When HfZr3O8 in P-4m2 is calculated with PBE, the cell parameter a is 3.616 Å, the c-axis length is 10.54 Å, the crystallographic density Dx is 6.986 g cm⁻³, the mean nearest-neighbor separation is 2.076 Å, the shortest bond length from O to its first coordination sphere is 2.073 Å and the d_max from O to its first coordination shell is 2.079 Å.

When rutile O2Sn in No. 136 (ε_biax = -1.2% in the (110) plane) is calculated with PBE, the cell parameter a is 4.814 Å, the c-axis length is 3.204 Å, the crystallographic density Dx is 6.744 g cm⁻³, the mean nearest-neighbor separation is 2.073 Å, the shortest bond length from O to its first coordination sphere is 2.067 Å and the d_max from O to its first coordination shell is 2.098 Å. When unstrained O2Sn (cassiterite, P42/mnm) is measured, the density is 6.9 g/cm³ (specific gravity). When unstrained O2Sn (tetragonal, P42/mnm) is measured, a = 4.737, c = 3.185 Å.

We ran PBEsol on TiSiC2 in P3m1 and found that its cell parameter a is 3.204 Å, its c-axis length is 20.80 Å, its crystallographic density Dx is 3.591 g cm⁻³, its mean nearest-neighbor separation is 1.920 Å, its shortest bond length from Ti to its first coordination sphere is 1.969 Å and its d_max from Ti to its first coordination shell is 2.091 Å.

When LaYO3 in P3m1 is calculated with r²SCAN, the cell parameter a is 3.801 Å, the c-axis length is 5.990 Å, the crystallographic density Dx is 6.111 g cm⁻³, the mean nearest-neighbor separation is 2.329 Å, the shortest bond length from Y to its first coordination sphere is 2.229 Å and the d_max from Y to its first coordination shell is 2.240 Å.